Relaxed structures from a DFT study of Rh(acac)(cod) adsorbed on Rh(211) precovered with 7.9 NH per nm²

They can include metastable forms and reference structures, such as a clean host or a free molecule. Learned potentials proposed many of the starting structures, and made any amorphous part.

A slab (C13H33N14O2Rh121), relaxed in rev-vdW-DF2 with the first 60 atoms held:
183
Lattice="13.4753 0 0 -2.6951 13.2031 0 0 0 30" pbc="T T F"
Rh 6.738 0 6
Rh -0.27 1.32 6
Rh 6.199 2.641 6
Rh -0.808 3.961 6
Rh 5.66 5.281 6
Rh -1.347 6.601 6
Rh 5.121 7.922 6
Rh -1.887 9.242 6
Rh 4.582 10.562 6
Rh -2.426 11.883 6
Rh 2.156 0.44 6.778
Rh 8.624 1.76 6.778
Rh 1.617 3.081 6.778
Rh 8.085 4.401 6.778
Rh 1.078 5.721 6.778
Rh 7.546 7.042 6.778
Rh 0.539 8.362 6.778
Rh 7.007 9.682 6.778
Rh 0 11.002 6.778
Rh 6.468 12.323 6.778
Rh 11.05 0.88 7.556
Rh 4.043 2.2 7.556
Rh 10.511 3.521 7.556
Rh 3.504 4.841 7.556
Rh 9.972 6.161 7.556
Rh 2.965 7.482 7.556
Rh 9.433 8.802 7.556
Rh 2.426 10.122 7.556
Rh 8.894 11.443 7.556
Rh 1.887 12.763 7.556
Rh 0 0 8.334
Rh 6.468 1.32 8.334
Rh -0.539 2.641 8.334
Rh 5.929 3.961 8.334
Rh -1.078 5.281 8.334
Rh 5.39 6.601 8.334
Rh -1.617 7.922 8.334
Rh 4.851 9.242 8.334
Rh -2.156 10.562 8.334
Rh 4.312 11.883 8.334
Rh 8.894 0.44 9.112
Rh 1.887 1.76 9.112
Rh 8.355 3.081 9.112
Rh 1.347 4.401 9.112
Rh 7.816 5.721 9.112
Rh 0.808 7.042 9.112
Rh 7.277 8.362 9.112
Rh 0.27 9.682 9.112
Rh 6.738 11.002 9.112
Rh -0.269 12.323 9.112
Rh 4.312 0.88 9.89
Rh 10.78 2.2 9.89
Rh 3.773 3.521 9.89
Rh 10.241 4.841 9.89
Rh 3.234 6.161 9.89
Rh 9.702 7.482 9.89
Rh 2.695 8.802 9.89
Rh 9.163 10.122 9.89
Rh 2.156 11.443 9.89
Rh 8.624 12.763 9.89
Rh 6.738 0.002 10.629
Rh 12.653 3.959 10.64
Rh 5.644 5.277 10.637
Rh 11.588 9.238 10.626
Rh 13.19 1.324 10.674
Rh 6.186 2.645 10.669
Rh 12.11 6.599 10.672
Rh 5.1 7.916 10.679
Rh 4.572 10.564 10.67
Rh 11.042 11.883 10.662
Rh 2.158 0.446 11.387
Rh 8.603 1.768 11.427
Rh 8.065 4.404 11.436
Rh 1.052 5.72 11.432
Rh 7.515 7.036 11.417
Rh 0.523 8.358 11.431
Rh 7.003 9.681 11.392
Rh -0.023 11.002 11.407
Rh 1.593 3.059 11.457
Rh 6.452 12.302 11.454
Rh 11.057 0.876 12.174
Rh 4.042 2.207 12.17
Rh 10.478 3.524 12.159
Rh 3.481 4.832 12.152
Rh 9.984 6.16 12.15
Rh 2.961 7.484 12.192
Rh 9.404 8.8 12.179
Rh 2.442 10.119 12.16
Rh 8.895 11.444 12.174
Rh 1.859 12.766 12.175
Rh 6.493 1.332 13.034
Rh -1.603 7.921 13.035
Rh -2.141 10.519 13.005
Rh 4.301 11.916 13.021
Rh 12.887 2.671 13.063
Rh 5.911 3.952 13.083
Rh 12.38 5.298 13.088
Rh 5.365 6.557 13.06
Rh 4.782 9.221 13.074
Rh 10.723 13.189 13.051
Rh 8.915 0.454 13.725
Rh 1.352 4.396 13.747
Rh 7.869 5.765 13.724
Rh 0.296 9.74 13.729
Rh -0.285 12.321 13.747
Rh 8.279 3.09 13.806
Rh 0.775 7.04 13.766
Rh 7.271 8.35 13.753
Rh 1.842 1.749 13.889
Rh 6.678 10.973 13.927
Rh 4.381 0.883 14.529
Rh 9.231 10.118 14.545
Rh 2.189 11.499 14.541
N 12.16 3.892 14.572
N 5.174 5.179 14.578
Rh 9.746 7.531 14.556
Rh 2.648 8.842 14.609
N 11.014 9.125 14.602
Rh 8.63 12.758 14.571
N 3.468 13.087 14.591
N 1.01 0.124 14.678
Rh 10.778 2.256 14.665
Rh 3.811 3.549 14.707
Rh 10.248 4.862 14.725
Rh 3.252 6.162 14.708
N 5.864 9.334 14.693
H 6.767 0.014 15.416
N 9.949 0.658 15.404
H -0.712 3.995 15.398
H 5.777 5.319 15.398
N 8.837 6.06 15.434
N 1.818 7.276 15.43
H -1.848 9.255 15.416
N 1.279 10.035 15.442
N 3.058 1.914 15.488
N 9.279 3.297 15.484
N 2.301 4.591 15.485
N 7.92 11.173 15.507
H 0.654 0.016 15.638
H 5.528 9.202 15.655
H 9.623 0.585 16.385
H 2.65 1.798 16.424
H 6.461 2.914 16.445
H 8.931 3.163 16.446
H 1.907 4.511 16.432
H 8.439 5.998 16.378
H 1.416 7.184 16.372
H 0.872 9.982 16.384
H 7.538 11.112 16.462
H 4.072 10.833 16.69
H 12.542 1.915 16.777
H 5.891 0.024 17.507
C 6.312 2.632 17.506
H 5.277 2.281 17.595
H 0.255 0.091 17.659
C 4.445 10.929 17.728
C 6.932 0.218 17.776
H 10.816 3.162 17.81
C 7.31 1.567 17.87
C 12.671 1.978 17.874
H 5.184 10.145 17.935
C 5.056 12.288 17.947
H 9.044 12.087 17.984
H -0.011 2.731 18.058
H 6.47 3.526 18.127
O 8.476 2.006 18.204
O 6.303 12.298 18.258
C 13.092 0.594 18.404
C 11.351 2.445 18.446
H 3.573 10.788 18.385
Rh 10.054 0.796 18.73
C 9.191 12.915 18.687
H 0.233 0.689 19.312
C 10.973 2.379 19.803
C 8.582 12.803 19.955
H 10.157 3.038 20.12
H 8.013 11.886 20.15
H 12.937 2.078 20.645
C 11.888 1.876 20.911
C 11.675 0.375 21.192
H 9.882 13.136 21.657
H 11.693 2.449 21.83
H 10.865 0.26 21.928

A slab (C13H33N14O2Rh121), relaxed in rev-vdW-DF2 with the first 60 atoms held:
183
Lattice="13.4753 0 0 -2.6951 13.2031 0 0 0 30" pbc="T T F"
Rh 6.738 0 6
Rh -0.27 1.32 6
Rh 6.199 2.641 6
Rh -0.808 3.961 6
Rh 5.66 5.281 6
Rh -1.347 6.601 6
Rh 5.121 7.922 6
Rh -1.887 9.242 6
Rh 4.582 10.562 6
Rh -2.426 11.883 6
Rh 2.156 0.44 6.778
Rh 8.624 1.76 6.778
Rh 1.617 3.081 6.778
Rh 8.085 4.401 6.778
Rh 1.078 5.721 6.778
Rh 7.546 7.042 6.778
Rh 0.539 8.362 6.778
Rh 7.007 9.682 6.778
Rh 0 11.002 6.778
Rh 6.468 12.323 6.778
Rh 11.05 0.88 7.556
Rh 4.043 2.2 7.556
Rh 10.511 3.521 7.556
Rh 3.504 4.841 7.556
Rh 9.972 6.161 7.556
Rh 2.965 7.482 7.556
Rh 9.433 8.802 7.556
Rh 2.426 10.122 7.556
Rh 8.894 11.443 7.556
Rh 1.887 12.763 7.556
Rh 0 0 8.334
Rh 6.468 1.32 8.334
Rh -0.539 2.641 8.334
Rh 5.929 3.961 8.334
Rh -1.078 5.281 8.334
Rh 5.39 6.601 8.334
Rh -1.617 7.922 8.334
Rh 4.851 9.242 8.334
Rh -2.156 10.562 8.334
Rh 4.312 11.883 8.334
Rh 8.894 0.44 9.112
Rh 1.887 1.76 9.112
Rh 8.355 3.081 9.112
Rh 1.347 4.401 9.112
Rh 7.816 5.721 9.112
Rh 0.808 7.042 9.112
Rh 7.277 8.362 9.112
Rh 0.27 9.682 9.112
Rh 6.738 11.002 9.112
Rh -0.269 12.323 9.112
Rh 4.312 0.88 9.89
Rh 10.78 2.2 9.89
Rh 3.773 3.521 9.89
Rh 10.241 4.841 9.89
Rh 3.234 6.161 9.89
Rh 9.702 7.482 9.89
Rh 2.695 8.802 9.89
Rh 9.163 10.122 9.89
Rh 2.156 11.443 9.89
Rh 8.624 12.763 9.89
Rh -0.256 1.324 10.624
Rh 12.661 3.97 10.644
Rh 4.575 10.565 10.637
Rh 11.04 11.881 10.642
Rh 4.029 13.198 10.646
Rh 6.182 2.638 10.658
Rh 5.655 5.282 10.669
Rh 12.113 6.59 10.656
Rh 5.106 7.926 10.667
Rh 11.581 9.229 10.664
Rh 2.141 0.412 11.433
Rh 8.606 1.78 11.425
Rh 1.606 3.083 11.403
Rh 8.068 4.405 11.424
Rh 7.538 7.037 11.431
Rh 0.512 8.352 11.413
Rh 6.985 9.657 11.439
Rh -0.003 10.997 11.386
Rh 6.456 12.328 11.388
Rh 1.04 5.711 11.45
Rh 10.492 3.523 12.142
Rh 11.058 0.876 12.158
Rh 4.032 2.181 12.211
Rh 3.516 4.849 12.189
Rh 9.914 6.147 12.198
Rh 2.954 7.473 12.156
Rh 9.434 8.793 12.179
Rh 2.393 10.121 12.178
Rh 8.909 11.444 12.17
Rh 1.855 12.77 12.175
Rh 13.462 0.038 12.991
Rh -0.501 2.643 13.03
Rh 5.873 3.932 13.008
Rh 11.853 7.867 13.04
Rh 4.852 9.303 13.022
Rh 11.279 10.547 13.022
Rh 6.443 1.297 13.073
Rh 5.304 6.618 13.055
Rh 4.3 11.86 13.109
Rh 12.365 5.254 13.155
Rh 1.833 1.727 13.685
Rh 1.406 4.368 13.742
Rh 0.845 7.088 13.741
Rh 6.813 11.049 13.697
Rh 9.002 0.442 13.775
Rh 0.25 9.661 13.752
Rh 8.344 3.054 13.87
Rh 7.222 8.427 13.893
Rh -0.339 12.334 13.909
Rh 7.685 5.7 14.229
N 7.219 0.115 14.443
Rh 10.84 2.159 14.457
Rh 2.725 8.82 14.541
Rh 9.167 10.241 14.481
Rh 8.635 12.781 14.468
Rh 4.26 0.91 14.593
Rh 3.768 3.497 14.593
N 12.256 3.724 14.597
Rh 3.17 6.148 14.627
N 11.637 6.609 14.633
N 3.951 10.412 14.636
Rh 2.14 11.406 14.559
N 6.836 3.996 14.707
N 6.243 6.938 14.732
Rh 9.771 7.524 14.702
N -1.147 10.677 14.663
Rh 10.375 4.817 14.93
H -0.626 3.833 15.432
H -1.229 6.753 15.447
H 4.569 10.578 15.44
H 4.173 13.195 15.402
N 9.495 3.129 15.516
N 2.375 4.545 15.492
N 1.829 7.361 15.468
N 8.437 8.764 15.468
N 0.866 12.524 15.522
H 6.386 3.761 15.605
H 5.769 6.936 15.647
H -1.492 10.539 15.622
N 8.998 5.988 15.717
H -2.2 12.737 15.896
N 4.299 2.266 15.991
H 0.607 1.727 16.424
H 1.416 7.32 16.408
H 8.118 8.749 16.446
H 9.163 2.865 16.454
H 2.002 4.479 16.45
H 0.488 12.393 16.469
H 5.845 9.148 16.551
H 8.717 5.985 16.706
H 6.801 1.805 16.807
H 3.674 2.151 16.809
H 11.799 2.158 16.791
H 9.949 11.052 16.923
C -2.242 12.856 16.992
C 0.241 1.15 17.295
H -1.26 12.521 17.387
O 9.204 0.809 17.542
C 12.256 1.493 17.537
C 5.552 9.605 17.514
C 6.037 11.035 17.543
O 7.311 11.168 17.517
C 10.14 11.96 17.519
C 8.051 0.256 17.621
H 4.463 9.521 17.621
C 5.092 12.076 17.603
C 6.9 1.219 17.736
H 4.043 11.781 17.668
Rh 8.289 12.97 17.669
H 5.942 0.714 17.91
H 0.844 1.471 18.162
H 6.045 9.035 18.317
H 7.099 1.928 18.554
C 11.623 1.437 18.794
H 10.736 2.068 18.924
C 9.717 11.967 18.865
H 9.197 11.08 19.241
H -2.082 13.089 19.624
C 10.354 12.867 19.913
C 12.251 0.967 20.088
H 12.886 1.764 20.522
H 11.436 0.797 20.811
H 10.407 12.334 20.874

A slab (C13H33N14O2Rh121), relaxed in rev-vdW-DF2 with the first 60 atoms held:
183
Lattice="13.4753 0 0 -2.6951 13.2031 0 0 0 30" pbc="T T F"
Rh 6.738 0 6
Rh -0.27 1.32 6
Rh 6.199 2.641 6
Rh -0.808 3.961 6
Rh 5.66 5.281 6
Rh -1.347 6.601 6
Rh 5.121 7.922 6
Rh -1.887 9.242 6
Rh 4.582 10.562 6
Rh -2.426 11.883 6
Rh 2.156 0.44 6.778
Rh 8.624 1.76 6.778
Rh 1.617 3.081 6.778
Rh 8.085 4.401 6.778
Rh 1.078 5.721 6.778
Rh 7.546 7.042 6.778
Rh 0.539 8.362 6.778
Rh 7.007 9.682 6.778
Rh 0 11.002 6.778
Rh 6.468 12.323 6.778
Rh 11.05 0.88 7.556
Rh 4.043 2.2 7.556
Rh 10.511 3.521 7.556
Rh 3.504 4.841 7.556
Rh 9.972 6.161 7.556
Rh 2.965 7.482 7.556
Rh 9.433 8.802 7.556
Rh 2.426 10.122 7.556
Rh 8.894 11.443 7.556
Rh 1.887 12.763 7.556
Rh 0 0 8.334
Rh 6.468 1.32 8.334
Rh -0.539 2.641 8.334
Rh 5.929 3.961 8.334
Rh -1.078 5.281 8.334
Rh 5.39 6.601 8.334
Rh -1.617 7.922 8.334
Rh 4.851 9.242 8.334
Rh -2.156 10.562 8.334
Rh 4.312 11.883 8.334
Rh 8.894 0.44 9.112
Rh 1.887 1.76 9.112
Rh 8.355 3.081 9.112
Rh 1.347 4.401 9.112
Rh 7.816 5.721 9.112
Rh 0.808 7.042 9.112
Rh 7.277 8.362 9.112
Rh 0.27 9.682 9.112
Rh 6.738 11.002 9.112
Rh -0.269 12.323 9.112
Rh 4.312 0.88 9.89
Rh 10.78 2.2 9.89
Rh 3.773 3.521 9.89
Rh 10.241 4.841 9.89
Rh 3.234 6.161 9.89
Rh 9.702 7.482 9.89
Rh 2.695 8.802 9.89
Rh 9.163 10.122 9.89
Rh 2.156 11.443 9.89
Rh 8.624 12.763 9.89
Rh 6.738 0.002 10.63
Rh 12.654 3.957 10.64
Rh 5.644 5.277 10.637
Rh -1.886 9.238 10.623
Rh 13.19 1.322 10.675
Rh 6.187 2.643 10.669
Rh 12.112 6.598 10.671
Rh 5.1 7.916 10.678
Rh 4.572 10.565 10.671
Rh 11.042 11.884 10.663
Rh 2.157 0.446 11.389
Rh 8.604 1.766 11.428
Rh 8.065 4.403 11.436
Rh 1.055 5.72 11.432
Rh 7.514 7.037 11.417
Rh 0.524 8.358 11.431
Rh 7.002 9.683 11.391
Rh -0.021 11.003 11.407
Rh 1.592 3.058 11.458
Rh 6.452 12.304 11.456
Rh 9.984 6.16 12.144
Rh 11.058 0.875 12.179
Rh 4.043 2.205 12.171
Rh 10.48 3.52 12.158
Rh 3.482 4.832 12.152
Rh 2.961 7.484 12.192
Rh 9.402 8.802 12.17
Rh 2.442 10.12 12.161
Rh 8.895 11.448 12.177
Rh 1.86 12.765 12.177
Rh 6.496 1.333 13.036
Rh -1.598 7.92 13.03
Rh -2.137 10.519 12.999
Rh 4.301 11.919 13.022
Rh 12.887 2.664 13.066
Rh 5.911 3.953 13.082
Rh 12.388 5.294 13.081
Rh 5.363 6.558 13.063
Rh 4.78 9.222 13.072
Rh 10.719 13.187 13.06
Rh 8.923 0.459 13.727
Rh 1.354 4.394 13.748
Rh 7.86 5.766 13.724
Rh 0.297 9.738 13.729
Rh -0.286 12.32 13.75
Rh 8.282 3.089 13.806
Rh 0.777 7.038 13.768
Rh 7.266 8.354 13.757
Rh 1.845 1.745 13.888
Rh 6.679 10.976 13.92
Rh 4.385 0.882 14.53
Rh 9.748 7.537 14.533
Rh 9.236 10.115 14.532
Rh 2.19 11.496 14.546
N 12.166 3.881 14.568
N 5.179 5.176 14.573
Rh 2.648 8.837 14.612
N 11.022 9.131 14.595
Rh 8.62 12.763 14.593
N 3.466 13.081 14.605
N 1.011 0.124 14.685
Rh 10.782 2.257 14.7
Rh 3.812 3.551 14.709
Rh 10.254 4.868 14.674
Rh 3.252 6.16 14.711
N 5.857 9.345 14.693
N 9.934 0.663 15.437
H -0.704 3.981 15.393
H 5.779 5.298 15.402
N 8.854 6.063 15.404
N 1.815 7.273 15.437
H -1.842 9.266 15.41
N 1.28 10.032 15.441
H 4.08 13.194 15.421
N 3.061 1.914 15.485
N 9.287 3.322 15.475
N 2.301 4.589 15.489
N 7.924 11.156 15.501
H 0.655 0.026 15.646
H 5.51 9.237 15.654
H 9.534 0.591 16.381
H 2.659 1.788 16.422
H 8.934 3.298 16.445
H 1.903 4.508 16.435
H 8.546 6.006 16.391
H 1.413 7.184 16.379
H 0.875 9.984 16.384
H 6.684 2.356 16.458
H 7.567 11.037 16.457
H 11.409 7.154 16.63
H 4.689 7.264 17.013
H -0.759 5.331 17.155
H 5.273 2.53 17.511
C 6.368 2.578 17.496
H 4.999 4.842 17.528
H 10.881 3.937 17.631
C 11.619 7.106 17.714
C 6.032 5.043 17.82
C 6.89 3.935 17.878
C 5.272 7.425 17.938
H -1.095 7.886 17.923
H 9.676 8.132 17.916
H 5.714 8.43 17.942
C 12.167 5.702 18.038
C 6.357 6.389 18.087
H 6.796 1.812 18.159
O 8.144 3.965 18.188
C 11.055 4.72 18.378
C 10.329 7.42 18.439
O 7.502 6.831 18.456
Rh 9.174 5.671 18.71
H 4.564 7.352 18.782
H -0.58 5.74 18.864
C 10.598 4.467 19.689
C 10.108 7.219 19.817
H 10.113 3.499 19.863
H 9.293 7.787 20.279
H -1.302 6.985 20.394
C 11.178 6.697 20.765
C 11.085 5.168 20.939
H 12.059 4.752 21.265
H 10.371 4.941 21.746
H 11.066 7.182 21.746

A slab (C13H33N14O2Rh121), relaxed in rev-vdW-DF2 with the first 60 atoms held:
183
Lattice="13.4753 0 0 -2.6951 13.2031 0 0 0 30" pbc="T T F"
Rh 6.738 0 6
Rh -0.27 1.32 6
Rh 6.199 2.641 6
Rh -0.808 3.961 6
Rh 5.66 5.281 6
Rh -1.347 6.601 6
Rh 5.121 7.922 6
Rh -1.887 9.242 6
Rh 4.582 10.562 6
Rh -2.426 11.883 6
Rh 2.156 0.44 6.778
Rh 8.624 1.76 6.778
Rh 1.617 3.081 6.778
Rh 8.085 4.401 6.778
Rh 1.078 5.721 6.778
Rh 7.546 7.042 6.778
Rh 0.539 8.362 6.778
Rh 7.007 9.682 6.778
Rh 0 11.002 6.778
Rh 6.468 12.323 6.778
Rh 11.05 0.88 7.556
Rh 4.043 2.2 7.556
Rh 10.511 3.521 7.556
Rh 3.504 4.841 7.556
Rh 9.972 6.161 7.556
Rh 2.965 7.482 7.556
Rh 9.433 8.802 7.556
Rh 2.426 10.122 7.556
Rh 8.894 11.443 7.556
Rh 1.887 12.763 7.556
Rh 0 0 8.334
Rh 6.468 1.32 8.334
Rh -0.539 2.641 8.334
Rh 5.929 3.961 8.334
Rh -1.078 5.281 8.334
Rh 5.39 6.601 8.334
Rh -1.617 7.922 8.334
Rh 4.851 9.242 8.334
Rh -2.156 10.562 8.334
Rh 4.312 11.883 8.334
Rh 8.894 0.44 9.112
Rh 1.887 1.76 9.112
Rh 8.355 3.081 9.112
Rh 1.347 4.401 9.112
Rh 7.816 5.721 9.112
Rh 0.808 7.042 9.112
Rh 7.277 8.362 9.112
Rh 0.27 9.682 9.112
Rh 6.738 11.002 9.112
Rh -0.269 12.323 9.112
Rh 4.312 0.88 9.89
Rh 10.78 2.2 9.89
Rh 3.773 3.521 9.89
Rh 10.241 4.841 9.89
Rh 3.234 6.161 9.89
Rh 9.702 7.482 9.89
Rh 2.695 8.802 9.89
Rh 9.163 10.122 9.89
Rh 2.156 11.443 9.89
Rh 8.624 12.763 9.89
Rh -0.25 1.325 10.627
Rh 6.182 2.637 10.65
Rh 4.578 10.567 10.633
Rh 11.039 11.882 10.644
Rh 6.721 0.002 10.674
Rh 12.653 3.968 10.656
Rh 5.645 5.272 10.683
Rh 12.118 6.592 10.652
Rh 5.108 7.924 10.665
Rh 11.58 9.232 10.665
Rh 8.607 1.769 11.415
Rh 1.607 3.079 11.422
Rh 1.038 5.713 11.442
Rh 7.541 7.036 11.41
Rh 0.512 8.355 11.411
Rh 6.986 9.654 11.435
Rh -0.005 10.997 11.38
Rh 6.46 12.327 11.388
Rh 2.136 0.419 11.453
Rh 8.047 4.407 11.462
Rh 10.502 3.52 12.131
Rh 11.063 0.875 12.161
Rh 4.021 2.191 12.165
Rh 3.505 4.847 12.186
Rh 9.933 6.158 12.184
Rh 2.968 7.474 12.155
Rh 9.43 8.794 12.175
Rh 2.399 10.116 12.175
Rh 8.912 11.444 12.176
Rh 1.852 12.762 12.173
Rh 13.452 0.032 12.99
Rh -0.52 2.648 13.043
Rh 5.313 6.597 13.042
Rh 11.855 7.87 13.046
Rh 4.859 9.295 13.015
Rh 11.273 10.539 13.024
Rh 5.908 3.92 13.077
Rh 4.316 11.863 13.091
Rh 6.431 1.322 13.163
Rh 12.352 5.261 13.167
Rh 8.407 3.109 13.747
Rh 1.399 4.4 13.726
Rh 0.852 7.095 13.74
Rh 6.82 11.023 13.698
Rh 9.035 0.439 13.775
Rh 1.785 1.721 13.782
Rh 0.251 9.664 13.752
Rh 7.775 5.68 13.897
Rh 7.22 8.396 13.905
Rh -0.338 12.303 13.872
N 7.279 0.076 14.448
Rh 10.808 2.161 14.482
Rh 2.735 8.828 14.528
Rh 9.159 10.213 14.484
Rh 8.637 12.77 14.467
N 5.644 2.586 14.62
N 12.242 3.728 14.617
Rh 3.199 6.193 14.626
N 11.628 6.603 14.627
N 3.977 10.409 14.617
Rh 2.162 11.389 14.55
Rh 4.262 0.909 14.713
Rh 3.755 3.489 14.718
N 6.34 6.797 14.676
Rh 9.769 7.512 14.715
N -1.157 10.671 14.666
Rh 10.345 4.767 14.923
H 6.252 2.712 15.438
H -0.625 3.832 15.44
H -1.234 6.732 15.441
H 4.588 10.576 15.427
H 4.241 13.133 15.408
N 2.756 1.937 15.489
N 9.377 3.106 15.487
N 2.363 4.641 15.461
N 8.886 5.92 15.548
N 1.831 7.382 15.461
N 8.423 8.741 15.486
N 0.865 12.455 15.495
H 5.968 6.699 15.631
H -1.499 10.553 15.629
H -2.382 12.936 15.888
H 2.376 1.861 16.441
H 9.031 2.845 16.42
H 1.969 4.555 16.407
H 1.432 7.34 16.406
H 0.417 12.335 16.412
H 0.219 1.899 16.52
H 8.447 5.896 16.477
H 8.098 8.741 16.462
H 5.767 9.033 16.517
H 9.85 11.135 16.81
H 11.447 2.197 17.01
C -2.437 12.999 16.99
H 5.815 0.749 17.171
C -0.055 1.259 17.377
H -1.433 12.709 17.371
C 5.449 9.475 17.48
C 5.9 10.915 17.534
O 7.171 11.079 17.518
C 10.004 12.008 17.469
O 8.989 0.705 17.598
H 6.948 2.073 17.62
H 4.361 9.364 17.567
H 3.885 11.614 17.642
C 4.929 11.933 17.602
C 7.851 0.119 17.656
C 11.953 1.496 17.687
Rh 8.1 12.907 17.715
C 6.659 1.034 17.825
H 0.561 1.582 18.236
H 5.943 8.908 18.285
C 9.606 11.899 18.816
H 6.299 0.977 18.865
C 11.361 1.311 18.954
H 10.445 1.882 19.15
H 9.141 10.961 19.138
H -2.24 13.064 19.61
C 10.22 12.759 19.91
C 12.046 0.79 20.198
H 12.643 1.592 20.675
H 10.336 12.163 20.829
H 11.261 0.52 20.922

A slab (C13H33N14O2Rh121), relaxed in rev-vdW-DF2 with the first 60 atoms held:
183
Lattice="13.4753 0 0 -2.6951 13.2031 0 0 0 30" pbc="T T F"
Rh 6.738 0 6
Rh -0.27 1.32 6
Rh 6.199 2.641 6
Rh -0.808 3.961 6
Rh 5.66 5.281 6
Rh -1.347 6.601 6
Rh 5.121 7.922 6
Rh -1.887 9.242 6
Rh 4.582 10.562 6
Rh -2.426 11.883 6
Rh 2.156 0.44 6.778
Rh 8.624 1.76 6.778
Rh 1.617 3.081 6.778
Rh 8.085 4.401 6.778
Rh 1.078 5.721 6.778
Rh 7.546 7.042 6.778
Rh 0.539 8.362 6.778
Rh 7.007 9.682 6.778
Rh 0 11.002 6.778
Rh 6.468 12.323 6.778
Rh 11.05 0.88 7.556
Rh 4.043 2.2 7.556
Rh 10.511 3.521 7.556
Rh 3.504 4.841 7.556
Rh 9.972 6.161 7.556
Rh 2.965 7.482 7.556
Rh 9.433 8.802 7.556
Rh 2.426 10.122 7.556
Rh 8.894 11.443 7.556
Rh 1.887 12.763 7.556
Rh 0 0 8.334
Rh 6.468 1.32 8.334
Rh -0.539 2.641 8.334
Rh 5.929 3.961 8.334
Rh -1.078 5.281 8.334
Rh 5.39 6.601 8.334
Rh -1.617 7.922 8.334
Rh 4.851 9.242 8.334
Rh -2.156 10.562 8.334
Rh 4.312 11.883 8.334
Rh 8.894 0.44 9.112
Rh 1.887 1.76 9.112
Rh 8.355 3.081 9.112
Rh 1.347 4.401 9.112
Rh 7.816 5.721 9.112
Rh 0.808 7.042 9.112
Rh 7.277 8.362 9.112
Rh 0.27 9.682 9.112
Rh 6.738 11.002 9.112
Rh -0.269 12.323 9.112
Rh 4.312 0.88 9.89
Rh 10.78 2.2 9.89
Rh 3.773 3.521 9.89
Rh 10.241 4.841 9.89
Rh 3.234 6.161 9.89
Rh 9.702 7.482 9.89
Rh 2.695 8.802 9.89
Rh 9.163 10.122 9.89
Rh 2.156 11.443 9.89
Rh 8.624 12.763 9.89
Rh 6.186 2.649 10.648
Rh -1.333 6.604 10.642
Rh 5.119 7.917 10.644
Rh 6.723 0.002 10.662
Rh 13.192 1.322 10.653
Rh 12.657 3.958 10.679
Rh 5.66 5.278 10.657
Rh 11.576 9.23 10.658
Rh 4.568 10.557 10.67
Rh 11.024 11.878 10.693
Rh 2.129 0.436 11.434
Rh 8.604 1.753 11.396
Rh 1.607 3.079 11.438
Rh 8.085 4.404 11.422
Rh 1.078 5.723 11.433
Rh 7.547 7.042 11.397
Rh 0.527 8.353 11.422
Rh 6.99 9.696 11.411
Rh -0.027 10.997 11.423
Rh 6.43 12.299 11.467
Rh 9.972 6.155 12.137
Rh 2.968 7.49 12.148
Rh 11.012 0.86 12.177
Rh 4.027 2.18 12.158
Rh 10.48 3.523 12.162
Rh 3.488 4.835 12.191
Rh 9.419 8.821 12.173
Rh 2.435 10.147 12.177
Rh 8.859 11.464 12.215
Rh 1.895 12.734 12.192
Rh 6.433 1.33 13.005
Rh 4.298 11.891 13.042
Rh 10.76 13.188 13.041
Rh 12.9 2.563 13.072
Rh 5.92 3.926 13.067
Rh 12.369 5.317 13.07
Rh 5.383 6.629 13.072
Rh -1.613 7.942 13.059
Rh 4.853 9.234 13.052
Rh -2.144 10.547 13.052
Rh 8.392 3.081 13.74
Rh 7.329 8.415 13.655
Rh 8.817 0.421 13.773
Rh 1.898 1.696 13.846
Rh 7.899 5.771 13.816
Rh 0.826 7.119 13.838
Rh 0.329 9.802 13.756
Rh 6.729 11.041 13.839
Rh -0.269 12.253 13.776
Rh 1.44 4.415 13.959
N -0.42 4.017 14.347
N 6.098 5.363 14.409
N 12.557 1.202 14.607
Rh 10.711 2.185 14.604
N 5.621 2.451 14.593
Rh 3.857 3.474 14.626
Rh 3.296 6.235 14.624
N 11.63 6.482 14.582
Rh 9.763 7.522 14.576
N 4.521 7.854 14.601
Rh 2.709 8.861 14.599
N 10.925 9.281 14.642
Rh 9.083 10.129 14.602
Rh 2.262 11.51 14.589
Rh 8.639 12.769 14.567
Rh 4.351 0.856 14.656
Rh 10.217 4.898 14.684
N 2.507 0.354 15.204
N 8.869 1.807 15.188
N 0.842 8.588 15.199
N 2.069 3.085 15.268
H 12.6 3.922 15.306
N 1.498 5.894 15.266
H 6.263 2.589 15.389
H 5.743 5.283 15.376
H -1.279 6.595 15.434
H 5.136 7.96 15.423
H 11.559 9.372 15.449
H 13.117 1.374 15.453
N 8.815 6.02 15.555
Rh 4.459 10.558 15.696
H 4.711 13.089 15.738
N 11.06 3.628 15.984
O 6.626 10.745 15.95
H 2.201 0.305 16.183
H 8.591 1.755 16.178
H 1.731 3.02 16.238
H 1.167 5.821 16.238
H 0.562 8.466 16.182
H 5.197 0.543 16.325
H 6.743 8.063 16.428
C 7.69 10.024 16.352
C 2.726 12.612 16.371
H 8.372 5.957 16.481
C 4.196 12.456 16.48
C 8.943 10.659 16.664
H -2.138 12.055 16.657
C 9.166 12.1 16.709
O 8.188 12.944 16.662
H 10.517 3.489 16.854
C 7.437 8.688 17.012
H 1.047 10.228 17.001
H 8.38 8.138 17.117
H 2.906 8.738 17.066
H 13.316 0.427 17.171
H 9.674 10.048 17.208
C 10.525 12.537 17.223
C 3.113 9.797 17.282
H 0.88 12.471 17.491
C 1.916 12.1 17.555
H 5.98 12.665 17.61
C 1.866 10.567 17.653
C 4.408 10.052 17.783
C 4.91 12.522 17.827
H 5.052 9.178 17.896
H 7.012 8.853 18.018
H 10.619 12.247 18.284
H 7.262 0.209 18.393
H 2.334 12.535 18.482
H 1.587 10.282 18.688
C 4.74 11.239 18.665
H 5.67 11.035 19.219
H 3.948 11.361 19.424
